Ba2ZrTiO6 in #99 by DFT (LDA) => formation enthalpy -3.60 eV per atom
Ge4S3SeTe4 in #156 by DFT (PBE) (remark: doubtful: it includes the strain energy of another functional's geometry) => formation enthalpy -0.01 eV per atom
K2Au2GeSe4 in #70 by DFT (PBE) => formation enthalpy -0.64 eV per atom
SnSiSe4 in #5 by SCAN (remark: doubtful: it includes the strain energy of another functional's geometry) => formation enthalpy -0.29 eV per atom
MgZn5Te6 in #8 by DFT (PBE) => formation enthalpy -0.52 eV per atom
Al2B4N5P in #38 by revPBE (remark: doubtful: it includes the strain energy of another functional's geometry) => formation enthalpy -0.41 eV per atom
Mo2NbN3 in P-6 by SevenNet-0 (machine-learned potential) => formation enthalpy -0.41 eV per atom
HfTiSe4 in #7 by DFT (PBEsol) => formation enthalpy -1.05 eV per atom
In2Al2GaSb5 in C2 by PET-OMat-S (machine-learned potential) => formation enthalpy -0.12 eV per atom
Sr3V2O5F2 in #139 by PBE+U => formation enthalpy -3.15 eV per atom
SrCaZr2O6 in #121 by MS2 => formation enthalpy -3.46 eV per atom
FeIr6Pt in #123 by MACE-MPA-0 (machine-learned potential) => formation enthalpy 0.02 eV per atom
NaMnZrO4 in #74 by PBE+U => formation enthalpy -2.77 eV per atom
In2GaAlSe6 in #187 by DFT (LDA) => formation enthalpy -0.46 eV per atom
Li3NiC4 in #71 by DFT (PBEsol) => formation enthalpy 0.20 eV per atom
Cr4AlPbC2 in #187 by DFT (LDA) (remark: doubtful: it includes the strain energy of another functional's geometry) => formation enthalpy 0.03 eV per atom
ScMnO3 in R-3c by DFT (PBE) => formation enthalpy -2.44 eV per atom
TaNbVN3 in #38 by DFT (PBEsol) => formation enthalpy -1.33 eV per atom
MnZnSSe in Cm by DFT (LDA) (remark: doubtful: it includes the strain energy of another functional's geometry) => formation enthalpy -0.61 eV per atom
MoO3 in Cmcm by rev-vdW-DF2 => formation enthalpy -2.06 eV per atom [lab value: MoO3 (Pnma): formation enthalpy -1.95 eV/atom]
Sr4Pb3 in #220 by PET-OMat-S (machine-learned potential) => formation enthalpy -0.43 eV per atom
ScAl3O6 in #146 by DFT (r2SCAN) => formation enthalpy -3.40 eV per atom
CdZn3S4 in #156 by DFT (PBEsol) => formation enthalpy -0.74 eV per atom
Si5C7 in #38 by r2SCAN+rVV10 => formation enthalpy 0.83 eV per atom